DFT results

## (001) surface of SnF4, ligand transfer F* + TiCl4 → Cl* + TiFCl3, which hands Cl to a top Sn atom (originally bonded to 6 F; already with 1 Cl in place of as many F), 1.65 nm² surface cell
RPBE//r²SCAN+rVV10 results
remark: not checked against measurements
adsorption energy of the reactant in the initial state, negative when bound: 0.58 eV
energy change from the separated reactants to the products as adsorbed, desorption not included: 0.76 eV
overall reaction energy for the lowest-energy surface structure found, separated reactants to separated products: 0.43 eV

## (110) face of bare tantalum, ordered monolayer of the thiol C11H25NS (R-SH → RS* + ½ H2, R = 11-aminoundecyl), 3.72 molecules/nm², 2 per cell
optB88-vdW on rev-vdW-DF2 geometries results
remark: not checked against measurements; noisy by about 0.05 eV
bare-surface work function Φ0: 4.99 eV

## Si on Hf's site near the interface of HfO2/SiO2 on Si(001), 1.9 Å into the amorphous HfO2 from interface 3, the second interface of SiO2 with HfO2, at a site bonded to 6 O, Fermi level at the VBM of Si, against Si and hcp Hf
HISS results
remark: one site in one model; a hybrid's energy for a metal is a doubtful reference; not checked against measurements
defect formation energy in charge state 0: 2.82 eV

## aqueous peracetic acid–HF oxidation of the Si–Si bond of SiF3–SiH3 as a molecular model of silicon, 3 extra waters included explicitly, relative to the preassociated etchant at 1 M, multistep oxidation path
PBE0-D3(BJ)/SMD//B3LYP-D4 results
remark: this method missed its lab check
Gibbs energy of activation at 25 °C taken as the largest increase from the reactants or any preceding minimum: 38.9 kJ/mol
log10 of the pseudo-first-order Eyring rate constant per bond in s⁻¹ at 25 °C and 1 mol/L preassociated etchant: 6.0

## hexagonal GaN, complex of a Fe dopant on a Ga site and a S dopant on a N site (FeGa–SN), charge +1, spin 5/2, about C3v symmetry, nucleus: Ga with 4 N at 1.93 to 1.96 Å, 2.92 Å from the atom with the most spin, mean of 3 alike
DD-PBE0 on HSE06 geometries results
Voronoi spin population of the atom: 0.008 electrons

## vacuum-separated Hf0.5Zr0.5O2 (110) slab containing 6 cation planes and constructed from the tetragonal structure (space group P42/nmc), Miller indices referred to a 3.6 × 3.6 × 5.2 Å cell, alternating Hf and Zr planes, 1 O each replaced by 2 Cl per surface per 26 Å² cell
one-shot HSE06 on r²SCAN+rVV10 orbitals and geometries results
remark: not checked against measurements; the film left that phase as it relaxed, and what it became depends on the search; the k-mesh can miss a band edge
ionization potential (IP) at the face with the higher vacuum level: 8.99 eV
ionization potential (IP) at the face with the lower vacuum level: 8.88 eV
electron affinity referenced to the higher of the slab's two vacuum levels: 4.56 eV
electron affinity Eea of the termination with the lower vacuum energy: 4.45 eV

## product adduct in the gas-phase ligand-exchange reaction of PtF6 with BCl3 to give PtClF5 and BCl2F, total spin 1
ωB97X-D3(BJ) results
S − ΣS(free reactants) at 298 K, 1 bar: -137.2 J/(mol K)
bond length d_F–B of the additional bond between the two reacting species: 1.48 angstrom
Mayer bond index of the additional F–B bond joining the two reactants: 0.75
bond length d_F–Cl of the additional bond between the two reacting species: 4.14 angstrom
Mayer bond index of the additional F–Cl bond joining the two reactants: 0.13
overall charge on the first reactant's atoms by Hirshfeld (stockholder) partitioning: -0.21 e

## bixbyite O3Y2, complex of a Ca dopant on an Y site and a Ca dopant on an Y site (CaY–CaY), most stable configuration of each charge state
hybrid DFT (HSE06) results
remark: not checked against measurements
ΔE^f (q = 0, hydrostatic, ΔV/V0 = -1.5%): 105 meV
ΔE^f (q = 0, hydrostatic, ΔV/V0 = +1.5%): -117 meV
formation energy relative to the unstrained crystal at -2% biaxial strain in the (001) plane, most stable orientation, defect charge 0: -40 meV
formation energy relative to the unstrained crystal at +2% biaxial strain in the (001) plane, most stable orientation, defect charge 0: -407 meV
ΔE_form (-1% strain, uniaxial stress ∥ [110], q = 0, most stable orientation): -30 meV
ΔE_form (+1% strain, uniaxial stress ∥ [110], q = 0, most stable orientation): -90 meV